Computed values

Compound	Space group	Case	Theory	Remark	Result
Nb2RuC	P6_3/mmc	-	DFT-PBEsol	-	N(E) within ~0.2 eV of E_F 0.641 states/eV per atom
Fe3Co2Ni	P4/mmm	-1.2% biaxial strain in the (001) plane	DFT-PBEsol	-	N(E) within ~0.2 eV of E_F 1.063 states/eV per atom; spin polarisation near the Fermi level -72.96 %; maximum local spin moment 2.712 Bohr magnetons; strain energy 1.634 meV/atom; mean biaxial stress (tension positive) -1.410 GPa
SiPSe3	C2/m	-	WC	doubtful	N(E) within ~0.2 eV of E_F 0.162 states/eV per atom
Mn6GaSn	P-6m2	FM state	MS2	-	N(E) within ~0.2 eV of E_F 0.787 states/eV per atom; spin polarisation near the Fermi level -17.93 %; maximum local spin moment 2.341 Bohr magnetons
ordered Ga2Se0.5Te2.5	R-3m	constrained to the Sb4SeTe5 lattice	optB88-vdW	-	N(E) within ~0.2 eV of E_F 0.600 states/eV per atom
TiCoPtAl	P4mm	-	DFT-PBEsol	-	N(E) within ~0.2 eV of E_F 0.841 states/eV per atom; ⟨v_F⟩ 2.912 10⁵ m/s; polycrystalline shear modulus in the Voigt-Reuss-Hill approximation 34.06 GPa; Young's modulus (Voigt–Reuss–Hill average) 96.60 GPa; C11 211.7 GPa; C12 206.8 GPa
CrWN2	Pmm2	strained +4.5% in shear between [010] and [001]	DFT-PBE	doubtful	N(E) within ~0.2 eV of E_F 0.651 states/eV per atom; ⟨v_F⟩ 3.210 10⁵ m/s; strain energy 13.40 meV/atom; σ_shear 10.23 GPa
LuIn3	Pm-3m	-	DFT-PBE	doubtful	N(E) within ~0.2 eV of E_F 0.414 states/eV per atom